DFT results

r2SCAN-D4//ωB97X-D3(BJ) predicts that the gas-phase dissociative electron attachment e⁻ + Si(OH)(OEt)3 → Si(OEt)3 + OH⁻ (remark: not checked against measurements) has a thermochemical threshold energy at 0 K of 4.00 eV.
ωB97M-V//ωB97X-D3(BJ) predicts that gaseous TaF2(OH) (name: difluoro(hydroxo)tantalum) has a change in the cation's energy on relaxing from the neutral's geometry of -0.11 eV.